Calculated properties

Zn on Al's site near the interface of amorphous Al2O3 on amorphous In3GaZn2O8, 0.3 Å into the amorphous In3GaZn2O8 from interface 1, at a site bonded to 5 O by HISS (remark: one site in one model; involves a charge at which the stack's own anions bond to each other; not converged with the cell's size; the same calculation in HSE06 missed its lab check) -> (+1/-1) charge transition level above the a-In$_{3}$GaZn$_{2}$O$_{8}$ VBM 1.52 eV